First-principles data

Task: estimate the r2SCAN+rVV10 result for trigonal Gd2GeCl2 (P-3m1, #164).
Answer: me* in the ab plane 0.29 mₑ and electron effective mass along the c axis 1.0 mₑ

Task: estimate the r2SCAN+rVV10 result for KNbOBr2Cl2 (C2).
Answer: conduction-band effective mass at 5° from the c axis 0.90 mₑ, b-axis electron effective mass 8.1 mₑ and electron effective mass at 5° from the normal to the bc plane 25 mₑ